clean NiSi(010) with adsorbed MoOCl$_{4}$, face indexed in Pnma with b the shortest axis, intact molecule, surface coverage 0.89 nm^-2; r2SCAN+rVV10 (remark: not checked against measurements; the thin slab distorts; the surface is metastable, as it has a lower form; at best metastable, as a reacted form is lower in r2SCAN+rVV10); binding energy to the surface (negative if bound): -4.34 eV